Computed values

Q: What does LDA on r2SCAN+rVV10 geometries give for a free-standing wurtzite (P6_3mc) AlN(11-20) slab with 10 cation layers (with 4 H2O taken up on each face per 27 Å² cell) (remark: not checked against measurements; some molecules are loosely bound and turn easily; sensitive to the arrangement of H)?
A: The vacuum-level difference ΔE_vac between the two sides (absolute value) is 0.00 eV.

Task: estimate the r2SCAN on r2SCAN+rVV10 geometries result for a free-standing (001) film of 6 cation layers cut from tetragonal (P42/nmc) ZrO2 (indexed on a 3.6 × 3.6 × 5.2 Å cell, with 1 NH3 taken up on each face per 26 Å² cell) (remark: not checked against measurements; the film left that phase as it relaxed, and what it became depends on the search; sensitive to the arrangement of H).
Answer: vacuum-level difference ΔE_vac between the two sides (absolute value) 0.04 eV

Q: What does PBEsol on r2SCAN+rVV10 geometries give for a freestanding HfO2 membrane with (-101) faces and 8 cation layers, derived from the monoclinic P21/c polymorph (with 1 HCl taken up on each face per 35 Å² cell) (remark: not checked against measurements; sensitive to the arrangement of H)?
A: The vacuum-level difference ΔE_vac between the two sides (absolute value) is 0.01 eV.

Task: estimate the r2SCAN on r2SCAN+rVV10 geometries result for a freestanding Hf0.5Zr0.5O2 membrane with (110) faces and 8 cation layers, derived from the monoclinic P21/c polymorph (Hf and Zr in alternate planes, with 3 × (O replaced by NH) on each face per 38 Å² cell) (remark: not checked against measurements; sensitive to the arrangement of H).
Answer: vacuum-level difference ΔE_vac between the two sides (absolute value) 0.01 eV

Q: What does LDA on r2SCAN+rVV10 geometries give for a free-standing (10-10) film of 6 cation layers cut from wurtzite (P63mc) GaN (2×1 cell, with 2 H2O taken up on each face per 33 Å² cell) (remark: not checked against measurements; sensitive to the arrangement of H)?
A: The vacuum-level difference ΔE_vac between the two sides (absolute value) is 0.00 eV.

Task: estimate the r2SCAN on r2SCAN+rVV10 geometries result for an isolated slab of 10 cation layers cut parallel to the (010) plane of β-Ga2O3 (space group C2/m) (indexed on a 12.2 × 3.0 × 5.8 Å cell, with 2 H2O taken up on each face per 69 Å² cell) (remark: not checked against measurements; sensitive to the arrangement of H).
Answer: vacuum-level difference ΔE_vac between the two sides (absolute value) 0.00 eV

Task: estimate the r2SCAN on r2SCAN+rVV10 geometries result for a free-standing (100) film of 6 cation layers cut from θ (C2/m) Al2O3 (indexed on a 11.8 × 2.9 × 5.6 Å cell, 2×1 cell, with 3 HF taken up on each face per 33 Å² cell) (remark: not checked against measurements; some molecules are loosely bound and turn easily; sensitive to the arrangement of H).
Answer: vacuum-level difference ΔE_vac between the two sides (absolute value) 0.00 eV

Q: What does r2SCAN+rVV10 give for a free-standing (001) film of 10 cation layers cut from rutile (P42/mnm) TiO2 (2×2 cell, with 2 H2O taken up on each face per 84 Å² cell) (remark: not checked against measurements; sensitive to the arrangement of H)?
A: The vacuum-level difference ΔE_vac between the two sides (absolute value) is 0.00 eV and the change in ionization potential relative to the bare film (from the bulk VBM, averaged over both surfaces) is 1.10 eV.